Simulation summary

Sn3PbF8 [Pm-3m] by PBEsol -> transverse speed of sound in a polycrystal 1.942 km/s, elastic Debye temperature 256.4 K
zinc-blende boron nitride(110) slab, 16.7 Å thick by LDA -> ionization energy 7.0 eV
alpha-cristobalite silica [P41212], neutral oxygen-site vacancy, supercell of 24 atoms, under silicon-rich conditions by PBE -> formation energy 0.8 eV
In2GaP3 [Imm2], (010) surface, 6.1 Å film by LDA -> surface energy 0.9 J/m2